Calculated properties

Calculations on ScAu2Ga in Fm-3m with DFT (r2SCAN) yield an average volume per atom of 18 Å^3/atom.